Computed values

Fm-3m BaTe(100) on P-421m BaS3(100), fit 2 by r²SCAN+rVV10 -> work of separation 0.424 J/m², shortest distance across 3.08 Å, interface dipole -0.531 eV